First-principles data

* Pt2La5(001) surface (space group C2/c), 10.8 Å thin film: SG4 (remark: doubtful: it includes the strain energy of another functional's geometry) γ_surf 1.0 J m⁻²
* GaZn8Ag2(001) surface (space group C2/m), 12.7 Å thin film: r²SCAN+rVV10 D(E) averaged from about 0.2 eV below to about 0.2 eV above E_F 0.259 states/eV per atom
* HfTi2Ru6Fe3C3 (space group C2/m): r2SCAN D(E) averaged from about 0.4 eV below to about 0.4 eV above E_F 0.419 states/eV per atom, alloy formation enthalpy from the P4/mmm parent compounds HfRu2FeC and TiRu2FeC 2.868 meV atom⁻¹
* Cu2NiPd(11-20) surface (space group R-3m), 3.9 Å thin film: AM05 E_vac − E_F 4.3 eV